DFT (PBE) run on SnSi3CGe3 (Cm), (010) surface, 5.8 Å film finished: work function = 4.75 eV
DFT (PBEsol) run on (101̄0)-oriented BaTaS₃ surface (P6₃/mmc), 11.8 Å film finished: work function = 3.01 eV